Simulation summary

CuCaOS (Pmmm) by LDA (remark: doubtful) => density of electronic states g(E) within roughly 0.2 eV on either side of the Fermi level 0.254 states/eV per atom
VFeS₂Se₂ (P-6m2) by r²SCAN+rVV10 => density of electronic states g(E) within roughly 0.2 eV on either side of the Fermi level 0.323 states/eV per atom, spin polarization near E_F -20.05 %, largest local spin magnetic moment μ_spin 1.945 μB
Bi₂Sb₂P₃I₃ (Cm), +1% biaxial strain in the (001) plane by PBE+D3(BJ) => density of electronic states g(E) within roughly 0.2 eV on either side of the Fermi level 0.348 states/eV per atom, energy relative to the unstrained structure 0.954 meV atom⁻¹, mean biaxial stress (tension positive) 0.411 GPa
GaLi₃ (Fm-3m) by PBEsol => density of electronic states g(E) within roughly 0.2 eV on either side of the Fermi level 0.388 states/eV per atom, Fermi velocity averaged over the Fermi surface 8.226 10⁵ m/s
RuZrSi (P-62m), at 3 GPa by PBEsol => density of electronic states g(E) within roughly 0.2 eV on either side of the Fermi level 0.437 states/eV per atom
HgSnSTe (Pmn2₁) by rev-vdW-DF2 => density of electronic states g(E) within roughly 0.2 eV on either side of the Fermi level 0.107 states/eV per atom
FeNi2O3 (P-3m1) by WC => density of electronic states g(E) within roughly 0.2 eV on either side of the Fermi level 1.085 states/eV per atom, spin polarization near E_F -28.49 %, largest local spin magnetic moment μ_spin 3.414 μB
tetranickel nitride (Ni₄N) (Pm-3m) by SCAN => density of electronic states g(E) within roughly 0.2 eV on either side of the Fermi level 0.792 states/eV per atom, spin polarization near E_F -48.54 %, largest local spin magnetic moment μ_spin 0.873 μB
PdCoFe₂ (P4/mmm), -3.6% biaxial strain in the (001) plane by PBEsol => density of electronic states g(E) within roughly 0.2 eV on either side of the Fermi level 0.929 states/eV per atom, Fermi velocity averaged over the Fermi surface 2.993 10⁵ m/s, spin polarization near E_F -62.61 %, largest local spin magnetic moment μ_spin 2.805 μB
hcp lithium metal (P6₃/mmc), +2% uniaxial strain along [11-20] by PBE => density of electronic states g(E) within roughly 0.2 eV on either side of the Fermi level 0.493 states/eV per atom, Fermi velocity averaged over the Fermi surface 7.617 10⁵ m/s, energy relative to the unstrained structure 0.236 meV atom⁻¹, uniaxial stress σ (positive in tension) 0.101 GPa
D023 hafnium trialuminide by PBEsol => density of electronic states g(E) within roughly 0.2 eV on either side of the Fermi level 0.289 states/eV per atom
hexagonal WC (P-6m2) by rev-vdW-DF2 => density of electronic states g(E) within roughly 0.2 eV on either side of the Fermi level 0.141 states/eV per atom
NiPdGe₂ (Pmn2₁) by PBE => density of electronic states g(E) within roughly 0.2 eV on either side of the Fermi level 0.298 states/eV per atom
NbTiHfN₃ (Imm2), +3% shear strain between [010] and [100] by PBEsol => density of electronic states g(E) within roughly 0.2 eV on either side of the Fermi level 0.364 states/eV per atom, energy relative to the unstrained structure 3.893 meV atom⁻¹, shear stress σ_s 3.956 GPa
In2PSb (R3m), on the lattice of In2PAs by PBE+D3 => density of electronic states g(E) within roughly 0.2 eV on either side of the Fermi level 0.033 states/eV per atom
Hf₂Ca₂SiCl₅ (Immm) by SCAN (remark: doubtful) => density of electronic states g(E) within roughly 0.2 eV on either side of the Fermi level 0.213 states/eV per atom
GaFe₃Mn₃Ge (P4mm), +1.5% biaxial strain in the (001) plane by r²SCAN => density of electronic states g(E) within roughly 0.2 eV on either side of the Fermi level 0.784 states/eV per atom, spin polarization near E_F -68.22 %, largest local spin magnetic moment μ_spin 3.043 μB
Nb₂Si (Fm-3m) by r²SCAN+rVV10 => density of electronic states g(E) within roughly 0.2 eV on either side of the Fermi level 0.648 states/eV per atom, Fermi velocity averaged over the Fermi surface 5.811 10⁵ m/s
Cu₂Co (P-3m1), on the lattice of PtCu2 by WC => density of electronic states g(E) within roughly 0.2 eV on either side of the Fermi level 0.900 states/eV per atom, Fermi velocity averaged over the Fermi surface 3.547 10⁵ m/s, spin polarization near E_F -62.22 %, largest local spin magnetic moment μ_spin 1.712 μB
δ′-niobium mononitride (P6₃/mmc), -3% biaxial strain in the (10-10) plane by SCAN => density of electronic states g(E) within roughly 0.2 eV on either side of the Fermi level 0.169 states/eV per atom, Fermi velocity averaged over the Fermi surface 5.433 10⁵ m/s, energy relative to the unstrained structure 43.68 meV atom⁻¹, mean biaxial stress (tension positive) -22.89 GPa
CdHgSeTe (Amm2) by PBEsol => density of electronic states g(E) within roughly 0.2 eV on either side of the Fermi level 0.239 states/eV per atom, Fermi velocity averaged over the Fermi surface 7.205 10⁵ m/s
PbGeSi₆ (P3m1) by PBE => density of electronic states g(E) within roughly 0.2 eV on either side of the Fermi level 0.152 states/eV per atom
B1-molybdenum mononitride (Fm-3m) by r²SCAN+rVV10 => density of electronic states g(E) within roughly 0.2 eV on either side of the Fermi level 0.824 states/eV per atom, Fermi velocity averaged over the Fermi surface 6.153 10⁵ m/s
BiGaPt₆ (P4/mmm) by PBE => density of electronic states g(E) within roughly 0.2 eV on either side of the Fermi level 0.508 states/eV per atom